Computed values

tetragonal intermetallic BaAu<sub>2</sub>Ga<sub>2</sub> (I4/mmm) was studied in vdW-DF2, where its density of states within about 0.2 eV of the Fermi energy equals 0.666 states/eV per atom.
tetragonal Au<sub>4</sub>BiSbSn<sub>2</sub> (I4/mmm) was studied in HSE06 (remark: doubtful), where its density of states within about 0.2 eV of the Fermi energy equals 0.372 states/eV per atom.
Within rVV10, TaS2 (R-3m) is found to have a density of states within about 0.2 eV of the Fermi energy of 0.552 states/eV per atom and a mean Fermi speed of 4.842 10⁵ m/s.
Within r2SCAN, cubic intermetallic Ca<sub>2</sub>AgSn (Fm-3m) is found to have a density of states within about 0.2 eV of the Fermi energy of 0.403 states/eV per atom, a mean Fermi speed of 5.881 10⁵ m/s, an orientationally averaged unscreened plasma frequency of 4.151 eV and a product of resistivity and electron mean free path, averaged over directions of 17.95 10⁻¹⁶ Ω m².
tetragonal lanthanum platinum arsenide LaPt<sub>2</sub>As<sub>2</sub> (I4/mmm) was studied in revTPSS, where its density of states within about 0.2 eV of the Fermi energy equals 0.475 states/eV per atom.
tetragonal intermetallic V<sub>3</sub>Re<sub>5</sub> (P4/mmm) was studied in r²SCAN+rVV10+SOC, where its density of states within about 0.2 eV of the Fermi energy equals 0.707 states/eV per atom.
Within TM, tetragonal intermetallic HfAg<sub>2</sub> (P4/nmm) (5 GPa) is found to have a density of states within about 0.2 eV of the Fermi energy of 0.345 states/eV per atom.
rhombohedral titanium nitride Ti<sub>3</sub>N<sub>2</sub> (R3m) was studied in PBEsol, where its density of states within about 0.2 eV of the Fermi energy equals 0.721 states/eV per atom, its orientationally averaged unscreened plasma frequency equals 2.743 eV, its in-plane Drude plasma frequency equals 2.650 eV, its c-axis unscreened plasma energy equals 2.921 eV, its product of resistivity and electron mean free path, averaged over directions equals 14.74 10⁻¹⁶ Ω m² and its (ρλ)_ab equals 15.65 10⁻¹⁶ Ω m².
orthorhombic intermetallic Ta<sub>3</sub>Al<sub>5</sub> (Fmm2) was studied in r2SCAN, where its density of states within about 0.2 eV of the Fermi energy equals 0.562 states/eV per atom.
Within MS0, tetragonal intermetallic SrZrAu<sub>2</sub> (P4/mmm) (lattice parameters set to SrZrPd<sub>2</sub> values) is found to have a density of states within about 0.2 eV of the Fermi energy of 0.773 states/eV per atom.
PtAu2Zn3 (P4/mmm) was studied in LDA, where its density of states within about 0.2 eV of the Fermi energy equals 0.298 states/eV per atom.
Within PBEsol, Ba2NiCu (R3m) is found to have a density of states within about 0.2 eV of the Fermi energy of 1.008 states/eV per atom, a mean Fermi speed of 2.682 10⁵ m/s, a modulus of rigidity (Hill average) of 7.27 GPa, a Hill Young's modulus E<sub>H</sub> of 19.31 GPa, a C11 of 45.34 GPa and a C12 of 17.40 GPa.
Within AM05, tetragonal intermetallic Ti<sub>2</sub>WIn (P4/mmm) is found to have a density of states within about 0.2 eV of the Fermi energy of 0.653 states/eV per atom and a mean Fermi speed of 3.420 10⁵ m/s.
orthorhombic iridium indium boride Ir<sub>2</sub>In<sub>2</sub>B (Immm) (4.5 GPa) was studied in TASK, where its density of states within about 0.2 eV of the Fermi energy equals 0.273 states/eV per atom.
orthorhombic intermetallic TaRhIrAl (Pmmm) was studied in LDA, where its density of states within about 0.2 eV of the Fermi energy equals 0.729 states/eV per atom and its mean Fermi speed equals 3.980 10⁵ m/s.
tetragonal intermetallic Ag<sub>2</sub>ZnIn (I-4m2) was studied in LDA, where its density of states within about 0.2 eV of the Fermi energy equals 0.319 states/eV per atom and its mean Fermi speed equals 9.343 10⁵ m/s.